Formula & Space group & Functional & Result \\
\hline
Ti4AuC2Bi & P-6m2, no. 187 & r²SCAN & states at the Fermi level 0.60 per eV per atom \\
K2ZnCoF6 & Fm-3m, no. 225 & r²SCAN+U & distance to the next valence band of its spin 0.00 eV \\